Calculated properties

According to r2SCAN, against HSE06's band edges, H in an interstitial position in Al2AsP in P-4m2, No. 115 has a donor level below the CBM of 0.77 eV, a depth of the defect's deepest level from the nearer band edge of 0.77 eV, an energy of the defect's acceptor level (E_VBM = 0) of 1.15 eV and a formation energy of H_i⁺ at the VBM of 0.90 eV.
According to r2SCAN meta-GGA, Fe5Al4Si in C2/m, No. 12 has a site magnetic moment (max.) of 2.00 μ_B, a spontaneous magnetization of 0.00 T and a modulus of the electron spin polarization P(E_F) of 0.00 %.
According to r2SCAN+rVV10, MnOCl in P21/m, No. 11 has a magnetic moment per atom of 0.00 μB per atom.
According to r2SCAN meta-GGA, LaFe9Ga4C in I4/mcm has an incompressibility of 130 GPa.
According to r2SCAN meta-GGA, the (331) surface of NaTl in Fd-3m has a surface energy σ of 0.35 J/m².
According to r2SCAN meta-GGA, TbLu in P-6m2, No. 187 (remark: 4f moments left out) has a magnetic moment per atom of 0.58 μB per atom.
According to r2SCAN meta-GGA, CaLaMgNbO6 in Pc, No. 7 (treated as non-magnetic) has a theoretical density of 5.29 g/cm³ and a cohesive energy per atom of 6.44 eV atom⁻¹.
According to r2SCAN meta-GGA, the (100) surface of Tm4Ir7Ge6 in Im-3m has a surface energy σ of 2.02 J/m².
At the HSE06 hybrid DFT level, orthorhombic Y2W3O12 shows a calculated minimum direct band gap of 6.27 eV, a theoretical density of 4.24 g/cm³ and an energy above the lowest-energy combination of other phases of -62 meV per atom. Experiment gives it a density of 4.4 g/cm³.
At the r2SCAN meta-GGA level, a (041) slab of Li2Ag5Cd in Pbam, No. 55 shows a surface energy σ of 0.80 J/m².
At the r2SCAN meta-GGA level, Ti4V7MoO28 in R3 shows an average volume per atom of 15.9 Å³/atom.
At the r2SCAN meta-GGA level, the (100) surface of BaB6 in Pm-3m shows a surface energy σ of 2.45 J/m².
At the r2SCAN meta-GGA level, a (131) slab of HfNb5C6 in C2/m, No. 12 shows an electron work function of 3.50 eV.
At the r2SCAN meta-GGA level, a (111) slab of Ti3SnO in Pm-3m, No. 221 shows a surface energy σ of 1.22 J/m².
According to GW (G0W0@r2SCAN), Sr2Ta2O7 in Cmcm, No. 63 (start: r²SCAN) has a calculated band gap of 5.07 eV. Experimentally, Sr2Ta2O7 (Cmcm) has a band gap of 4.6 eV (powder).
According to r2SCAN meta-GGA, Lu12Ta3MoO28 in P1, No. 1 has a shear modulus μ of 89 GPa and a tensile modulus of 224 GPa.
At the r2SCAN meta-GGA level, the (001) surface of SrPt4Si4 in I422 shows a surface energy σ of 1.10 J/m².
At the r2SCAN meta-GGA level, a (0001) slab of InAlO2 in R-3m, No. 166 (a different cut) (remark: may be polar) shows a surface energy σ of 1.98 J/m².
At the r2SCAN meta-GGA level, a (111) slab of Ni20Zn3B6 in Fm-3m, No. 225 (remark: on the Ni6Zn side of (111), next to Ni) shows a dissociative chemisorption energy of H2S with fragments on neighbouring sites at the r²SCAN level of -2.27 eV.
According to r2SCAN meta-GGA, BaSrNb4N8 in P-31m, No. 162 has a magnetic moment per atom of 0.00 μB per atom.
According to r2SCAN meta-GGA, a (10-110) slab of Ti5CN4 in R-3m, No. 166 has a r2SCAN-calculated energy of nondissociative adsorption of H2 of -0.09 eV.
At the r2SCAN+rVV10 level, Al2Se2S in Imm2, No. 44 shows an incompressibility of 36 GPa.
At the HSE06 hybrid DFT level, beta-ZnMoO4 shows a calculated minimum direct band gap of 3.57 eV and a calculated SOC-corrected band gap of 3.56 eV. As measured, ZnMoO4 (P2/c) has a band gap of 3.22 eV (wolframite).
According to r2SCAN meta-GGA, a (02-21) slab of Zr2Mn3Ni in R-3m, No. 166 has an electron work function of 3.91 eV.
At the the study of adsorption in HSE06+D4 (starting from r2SCAN's structures) level, a (10-10) slab of SrGa12O19 magnetoplumbite shows an adsorption energy ΔE_F calculated with HSE06+D4 of 0.306 eV.
According to r2SCAN+rVV10, CdBeTe2 in Pna21, No. 33 has a theoretical density of 5.61 g/cm³, an energy above the lowest-energy combination of other phases of 18 meV per atom and a cohesive energy per atom of 3.01 eV atom⁻¹.
According to r2SCAN meta-GGA, Y2MgNi2 in P4/mbm, No. 127 has a magnetic moment per atom of 0.00 μB per atom.
According to r2SCAN+U with 4 eV on V, a (10-1) slab of Li2V3Si3O10 in C2/c, No. 15 (on: anion, u: V 4) has an anion-site hydrogen adsorption energy ΔE_ads of 0.96 eV.
According to HSE06 hybrid DFT, orthorhombic SrHfO3 in Pnma, No. 62 has a magnetic moment per atom of 0.00 μB per atom.
At the r2SCAN+rVV10 level, Zr3N2 in Fddd, No. 70 shows an enthalpy of formation of -1.66 eV atom⁻¹.
At the r2SCAN meta-GGA level, Pu2Si3 in Cmcm, No. 63 shows an enthalpy of formation of -0.64 eV atom⁻¹.
At the r2SCAN+rVV10 level, the (0001) surface of Sn2Ge4Te7 in R-3m shows a surface energy σ of 0.19 J/m².